| formula | system | method | remark | adsorption energy for molecular (undissociated) adsorption, negative if favourable [eV] |
|---|---|---|---|---|
| amorphous SiO2 with 4.1 OH per nm² | WCl5 adsorbed on a full inhibitor layer of acetic acid (bound by AcOH + OH* → C2H3O2* + H2O; 3.4 per nm²), 1.45 nm² cell | HSE06-D3(BJ)//r2SCAN+rVV10 | not checked against measurements; one patch of a glass that a learned potential made; the slab has a lower form | -1.27 |
| amorphous Si3N4 surface with 4.3 NH2 nm⁻² and 4.3 NH nm⁻² | MoCl5 adsorbed on a full inhibitor layer of benzoic acid (bound by PhCOOH + NH2* → C7H5O2* + NH3; 4.3 per nm²), less one molecule per cell,, 1.16 nm² surface unit cell | rev-vdW-DF2//r2SCAN+rVV10 | not checked against measurements; one patch of a glass that a learned potential made; the slab has a lower form | -0.62 |
| bare Ru(0001) | NH3 adsorbed on a full inhibitor layer of aniline (bound by aniline → C6H6N* + ½ H2; 1.9 per nm²), 1.57 nm² cell | r2SCAN+rVV10 | this method missed its lab check on layers' densities and losses | -0.98 |
| bare W(110) | (cyclopentadienyl)tris(dimethylamido)hafnium adsorbed on a full inhibitor layer of iodoethane (bound by EtI → C2H4* + I* + ½ H2; 2.7 per nm²), less one molecule per cell,, 1.48 nm² cell | optB88-vdW//r2SCAN+rVV10 | not checked against measurements; the inhibitors move aside, over an unknown barrier; the reference layer relaxed to a lower form | -1.20 |